Computed values

| formula | symmetry | case | theory | remark | result |
|---|---|---|---|---|---|
| In3AlAs4 | R3m | +2.4% uniaxial strain along [11-20] | r²SCAN+D4 | - | energy relative to the unstrained cell 3.954 meV/atom; uniaxial stress, positive in tension 1.955 GPa |
| ScIn2N3 (scandium indium nitride) | P3m1, #156 | (0001) in-plane biaxial strain of -1% | DFT (PBEsol) | - | energy relative to the unstrained cell 2.657 meV/atom; mean in-plane stress, positive in tension -2.801 GPa |
| BaLaAgS3 (barium lanthanum silver sulfide) | Cmcm, #63 | under uniaxial strain of -3% in the [001] direction | DFT (PBEsol) | - | energy relative to the unstrained cell 5.739 meV/atom; uniaxial stress, positive in tension -2.460 GPa |
| Mg-Al-In compound MgAlIn2 | I-4m2, #119 | (001) in-plane biaxial strain of -1.5% | MACE-MPA-0 (machine-learned potential) | - | energy relative to the unstrained cell 1.608 meV/atom; mean in-plane stress, positive in tension -0.765 GPa |
| Hg3ZnS2Te2 | Pmm2, #25 | (001) in-plane biaxial strain of -1.2% | Stillinger-Weber (force field) | - | energy relative to the unstrained cell 1.376 meV/atom; mean in-plane stress, positive in tension -0.674 GPa |
| Cd3Hg2Se5 | R3m | +1% biaxial strain in the (10-10) plane, other dimensions held | r2SCAN meta-GGA | - | energy relative to the unstrained cell 2.047 meV/atom; mean in-plane stress, positive in tension 1.096 GPa |
| Na2LiTaS4 (sodium lithium tantalum sulfide) | P-42m, #111 | under uniaxial strain of -2% in the [100] direction | PET-OMat-S+D3(BJ) (machine-learned potential) | - | energy relative to the unstrained cell 1.167 meV/atom; uniaxial stress, positive in tension -0.567 GPa |
| Pb4SnS3Se2 | Imm2, #44 | (100) in-plane biaxial strain of -2% | HSE12s+SOC | - | energy relative to the unstrained cell 3.708 meV/atom; mean in-plane stress, positive in tension -1.709 GPa |
| Al2TeSe4 | I4/m, #87 | uniaxial [110] strain of -3%, laterally clamped | DFT (PBEsol) | - | energy relative to the unstrained cell 3.304 meV/atom; uniaxial stress, positive in tension -1.507 GPa |
| ScAlN2 (scandium aluminum nitride) | P3m1, #156 | biaxially strained by +2% in the (11-20) plane, cell otherwise fixed | r2SCAN meta-GGA | - | energy relative to the unstrained cell 10.91 meV/atom; mean in-plane stress, positive in tension 7.046 GPa |
| Al2Se5 (aluminum selenide) | C2/m, #12 | under uniaxial strain of -2% in the [010] direction | optB88-vdW | - | energy relative to the unstrained cell 2.829 meV/atom; uniaxial stress, positive in tension -1.754 GPa |
| Ag2CdGeS4 | I-42m | -2% uniaxial strain along [100] | PBEsol+D3(BJ) | - | energy relative to the unstrained cell 0.556 meV/atom; uniaxial stress, positive in tension -0.372 GPa |
| SnPb3F4Br4 | Cm | +0.8% uniaxial strain along [010] | r²SCAN+rVV10 | doubtful: the cells may differ in a second way, such as a distortion that only some of them made, so their differences needn't come from the stated change | energy relative to the unstrained cell 0.036 meV/atom; uniaxial stress, positive in tension 0.611 GPa |
| Al5P4Sb | R3m | +1% biaxial strain in the (0001) plane, other dimensions held | PET-OMAD-S (machine-learned potential) | - | energy relative to the unstrained cell 2.407 meV/atom; mean in-plane stress, positive in tension 1.701 GPa |
| CuAlTe2 (copper aluminum telluride) | R3m, #160 | uniaxial [1-100] strain of +4.5%, laterally clamped | PET-OMAD-S (machine-learned potential) | - | energy relative to the unstrained cell 14.24 meV/atom; uniaxial stress, positive in tension 3.650 GPa |
| Cu4Zn2Si2Se5S3 | P1, #1 | [001]–[100] shear strain: +2.25% | DFT (PBEsol) | - | energy relative to the unstrained cell 0.855 meV/atom; shear stress 0.625 GPa |